Computed values

According to RPBE, an ultrathin sheet of SnGeSeTe (#6) (1 ML) (remark: doubtful) has an ionization potential of 3.83 eV. According to GGA-PBE, an ultrathin sheet of WS2 (tungsten disulphide) (#194) (3-layer-thick film) has a hole effective mass m_h* harmonically averaged over directions of 0.662 mₑ. According to r2SCAN+D4, NaH3SeO5 (#9) has a formation energy of -1.14 eV atom⁻¹. According to SevenNet-l3i5 (machine-learned potential), a neutral N vacancy (site 3 of 4) in Ge2SiN4 (Cc) (28-atom cell, from the pure elements) has a formation energy E_f of 2.49 eV. At the LDA level, Sn substituting for Ga in GaAl2N3 (P3m1) (1 in 4) (remark: doubtful: it includes the strain energy of another functional's geometry) shows a substitution energy E_sub of 3.16 eV. At the r²SCAN level, niobium replacing hafnium in ordered Hf0.5Ti0.5Si2 (#22) (1-in-6 replacement) (remark: doubtful: it includes the strain energy of another functional's geometry) shows a substitution energy E_sub of -0.34 eV. According to GGA-PBE, Fe2CoNi (P4/mmm) has a lowest zone-centre optic mode frequency (negative when imaginary) of 170.4 cm⁻¹. According to GGA-PBEsol, TiHfCN (#166) has an electronic density of states near the Fermi level (within about 0.4 eV) of 0.307 states/eV per atom.